DFT results

We ran DFT-PBEsol on monoclinic Li2ZnSiS2Se2 (C2) and found that its ΔHf is -0.91 eV per atom.

When monoclinic InNbO4 (indium orthoniobate) (P2/c) is calculated with OFR2, the ΔHf is -2.38 eV per atom.

We ran rev-vdW-DF2 on tetragonal ordered LaW2Si0.5Ge1.5C (I4mm) and found that its ΔHf is -0.30 eV per atom.

We ran MS0 on cubic MgSiF6 (magnesium silicofluoride) (Fm-3m) and found that its ΔHf is -3.33 eV per atom.

When trigonal CaMg5As4 (P-3m1) is calculated with DFT (r2SCAN), the ΔHf is -0.95 eV per atom.

We ran DFT-PBEsol on monoclinic Zn6S5Te (Cm) and found that its ΔHf is -0.72 eV per atom.

We ran MACE-MPA-0 (machine-learned potential) on hexagonal Sc4SnB2Se (P-6m2) and found that its ΔHf is -0.65 eV per atom.

When monoclinic Rb2AuCuSe2 (C2/m) is calculated with hybrid DFT (HSE06), the ΔHf is -0.84 eV per atom.

When cubic CaMgLa2 (Fm-3m) is calculated with MS-PBEl, the ΔHf is 0.03 eV per atom.

We ran PET-MAD-S 1.6 (machine-learned potential) on tetragonal InGa2AsP2 (I-4m2) and found that its ΔHf is -0.43 eV per atom.

When tetragonal Ni2CuZn4 (I4/mmm) is calculated with DFT-PBEsol, the ΔHf is -0.14 eV per atom.

We ran GAM on orthorhombic TlIn4I2Br3 (Imm2) and found that its ΔHf is -0.78 eV per atom.

When CsRb2At3 (P-3m1) is calculated with AM05, the ΔHf is -1.50 eV per atom.

When rhombohedral SrCO3 (strontium carbonate) (R3m) is calculated with GAM, the ΔHf is -2.13 eV per atom. Experiment gives SrCO3 (strontianite, Pnma) a formation enthalpy of -291.4 kcal/mol.

When hexagonal AgF2H (P63/mmc) is calculated with DFT (r2SCAN), the ΔHf is -1.40 eV per atom.

We ran DFT-PBEsol on tetragonal K2NaAuO (P4/mmm) and found that its ΔHf is -0.71 eV per atom.